crystal & space group & case & theory & result & experiment \\
\hline
CoPd$_{5}$ & R32 & copper atom occupying a cobalt lattice site, 1 in 4 & DFT-PBEsol & lattice constant a 4.689 Å; lattice constant c 13.33 Å; mean distance from the doped site to its 12 nearest neighbours 2.719 Å; change in volume per atom 0.182 % & - \\
AgCu$_{2}$Cl$_{4}$ & P$\bar{4}$2m & - & DFT-PBEsol & lattice constant a 5.191 Å; lattice constant c 5.874 Å & - \\
Y$_{3}$Zr$_{2}$N$_{4}$ & P$\bar{3}$m1 & tungsten atom occupying a zirconium lattice site, 1 in 8 & DFT (r2SCAN) & lattice constant a 3.348 Å; lattice constant c 13.96 Å; mean distance from the doped site to its 6 nearest neighbours 2.276 Å; change in volume per atom -1.181 % & - \\
YGa$_{2}$Sb & P4/mmm & germanium atom occupying an antimony lattice site, 1 in 8 & DFT (r2SCAN) & lattice constant a 4.477 Å; lattice constant c 4.322 Å; mean distance from the doped site to its 12 nearest neighbours 3.036 Å; change in volume per atom -1.319 % & - \\
Sr$_{2}$HgO$_{2}$Br$_{2}$ & C2/m & zinc atom occupying a mercury lattice site, 1 in 4 & hybrid DFT (HSE06) & lattice constant a 11.88 Å; lattice constant b 4.051 Å; lattice constant c 8.066 Å; mean distance from the doped site to its 2 nearest neighbours 1.798 Å; change in volume per atom -1.554 % & - \\
Nb2C & P-3m1 & Ge substituting for C, 1 in 9 & DFT (r2SCAN) & lattice constant a 3.180 Å; lattice constant c 5.010 Å; mean distance from the doped site to its 6 nearest neighbours 2.404 Å; change in volume per atom 3.660 % & - \\
L12 VCo$_{3}$ & - & lead atom occupying a cobalt lattice site, 1 in 24 & DFT (r2SCAN) & lattice constant a 3.520 Å; mean distance from the doped site to its 12 nearest neighbours 2.615 Å; change in volume per atom 3.868 % & - \\
CsMgTlTe$_{2}$ & C2/m & - & DFT-PBEsol & lattice constant a 18.93 Å; lattice constant b 4.679 Å; lattice constant c 10.12 Å; density 5.250 g/cm³; mean distance to the nearest neighbour 3.065 Å; β of the conventional cell 119.4 ° & - \\
CoAg$_{7}$ & Fmmm & - & DFT-PBEsol & lattice constant a 5.739 Å; lattice constant b 5.721 Å; lattice constant c 15.58 Å; density 10.57 g/cm³; mean distance to the nearest neighbour 2.785 Å; mean distance from Co to its 12 nearest neighbours 2.795 Å & - \\
In4NAs2Sb & R3m & - & DFT (r2SCAN) & lattice constant a 4.195 Å; lattice constant c 41.84 Å & - \\
Cs$_{2}$ZrSe$_{3}$ & Cmcm & - & hybrid DFT (HSE06) & lattice constant a 13.37 Å; lattice constant b 9.564 Å; lattice constant c 7.177 Å & - \\
Cu$_{2}$HfAs$_{2}$ & P$\bar{3}$m1 & silicon atom occupying an arsenic lattice site, 1 in 18 & DFT (r2SCAN) & lattice constant a 3.920 Å; lattice constant c 6.341 Å; mean distance from the doped site to its 7 nearest neighbours 2.468 Å; change in volume per atom -0.354 % & - \\
silver indium selenide (AgInSe$_{2}$) & R$\bar{3}$m & ruthenium atom occupying a silver lattice site, 1 in 13 & DFT (r2SCAN) & lattice constant a 3.970 Å; lattice constant c 19.76 Å; mean distance from the doped site to its 6 nearest neighbours 2.553 Å; change in volume per atom -0.340 % & - \\
Ga$_{4}$AlP$_{2}$As$_{3}$ & Imm2 & tellurium atom occupying an arsenic lattice site (site 2 of 3), 1 in 15 & DFT (r2SCAN) & lattice constant a 3.975 Å; lattice constant b 3.981 Å; lattice constant c 27.91 Å; mean distance from the doped site to its 4 nearest neighbours 2.676 Å; change in volume per atom 1.522 % & - \\
GeSeTe & C2/m & - & r2SCAN+D3(BJ) & lattice constant a 14.48 Å; lattice constant b 3.735 Å; lattice constant c 6.501 Å; density 5.291 g/cm³; mean distance to the nearest neighbour 2.476 Å; β of the conventional cell 94.24 ° & GeSeTe (β): density = 5.2 g/cm³ (phase obtained by shock compression) \\
Pd$_{2}$NiSi$_{4}$ & C2/m & - & DFT (r2SCAN) & lattice constant a 6.414 Å; lattice constant b 3.721 Å; lattice constant c 8.938 Å; density 6.156 g/cm³; mean distance to the nearest neighbour 2.392 Å; mean distance from Si to its 6 nearest neighbours 2.487 Å & - \\
wolframite-type indium vanadate & - & arsenic atom occupying an oxygen lattice site (2-fold site), 1 in 16 & hybrid DFT (HSE06) & lattice constant a 4.878 Å; lattice constant b 6.186 Å; lattice constant c 5.001 Å; mean distance from the doped site to its nearest neighbour 1.840 Å; change in volume per atom 13.12 % & - \\
ZnSnPAs & I2$_{1}$2$_{1}$2$_{1}$ & tellurium atom occupying an arsenic lattice site, 1 in 8 & DFT (r2SCAN) & lattice constant a 5.793 Å; lattice constant b 5.809 Å; lattice constant c 11.64 Å; mean distance from the doped site to its 4 nearest neighbours 2.770 Å; change in volume per atom 2.454 % & - \\
Ti$_{2}$ZnSb$_{3}$ & P$\bar{4}$m2 & - & DFT (r2SCAN) & lattice constant a 3.827 Å; lattice constant c 8.274 Å & - \\
Ga2Al2N3As & Cm & - & DFT (r2SCAN) & lattice constant a 22.58 Å; lattice constant b 3.329 Å; lattice constant c 5.878 Å & - \\
In$_{2}$Ga$_{4}$P$_{5}$Sb & Cm & - & DFT-PBEsol & lattice constant a 13.30 Å; lattice constant b 4.022 Å; lattice constant c 11.41 Å & - \\
Mg$_{3}$CdO$_{4}$ & Cmmm & indium atom occupying a cadmium lattice site, 1 in 4 & DFT (r2SCAN) & lattice constant a 6.212 Å; lattice constant b 8.760 Å; lattice constant c 3.085 Å; mean distance from the doped site to its 6 nearest neighbours 2.235 Å; change in volume per atom 1.392 % & - \\
HfZrTi4N6 & P3m1 & F substituting for N (site 2 of 6), 1 in 24 & DFT (r2SCAN) & lattice constant a 3.085 Å; lattice constant c 15.09 Å; mean distance from the doped site to its 6 nearest neighbours 2.356 Å; change in volume per atom 0.700 % & - \\
6R-TaSe2 & R3m & Br substituting for Se (site 1 of 4), 1 in 16 & r2SCAN+D3(BJ) & lattice constant a 3.483 Å; lattice constant c 38.17 Å; mean distance from the doped site to its 3 nearest neighbours 2.757 Å; change in volume per atom 1.801 % & - \\